First-principles data

Within LAK, ordered W₀.₅Mo₀.₅Te₁.₅S₀.₅ in P3m1 (remark: doubtful: it includes the strain energy of another functional's geometry) is found to have an enthalpy of mixing ΔH_mix from the P6̄m2 end members WMoTe₄ and WMoS₄ of 42.81 meV/atom.